First-principles data

DFT (r2SCAN) predicts that a substitutional tantalum impurity at the Σ5 (310)[001] symmetric tilt grain boundary in face-centered cubic copper (one Ta atom per 0.20 nm² of boundary, pulled along its normal at 0 K with the lateral lattice held, 40-site bicrystal 3.6 Å across at its narrowest with boundaries 12 Å apart, strain counted from the clean bicrystal's length, tension positive) (remark: not fully relaxed) has an axial stress at an applied strain of 23.25% of 15.2 GPa and an axial stress at an applied strain of 24% of 15.0 GPa.